Computed values

With PBEsol, we obtain for ZnCo2Lu3 [P4/mmm] (using the Y3Co2Zn cell parameters) a transverse speed of sound in a polycrystal of 2.036 km/s and an elastic Debye temperature of 250.9 K.